Computed values

ωB97M-V//ωB97X-D3(BJ) run on gaseous BCl3(OH2), name: aquatrichloroboron finished: weight of Cl-centered 3p orbitals in the fragmented anion's excess-electron orbital = 99 %, √⟨r²⟩ for the orbital holding the added electron in the fragmented anion = 2.1 Å